Simulation summary

Within r2SCAN, SnCuV<sub>2</sub> (space group P4<sub>2</sub>/mmc, tetragonal) is found to have a formation enthalpy of -0.04 eV/atom.
Within PBEsol, Ti2Co3RhIn2 (space group P4/nmm) is found to have a calculated density of 9.03 g cm⁻³, a ΔE vs. competing phases of 9 meV per atom and a N(E<sub>F</sub>) of 0.39 per eV per atom.
In<sub>2</sub>Fe<sub>4</sub>O<sub>9</sub> (space group P-3c1, trigonal) was studied in r2SCAN, where its incompressibility equals 196 GPa.
Within HSE06, Mo<sub>4</sub>MnCoNiB<sub>7</sub>N<sub>7</sub>SeS<sub>7</sub>Br<sub>3</sub>Cl<sub>3</sub> (space group P-3, trigonal) is found to have a computed minimum direct band gap of 1.83 eV.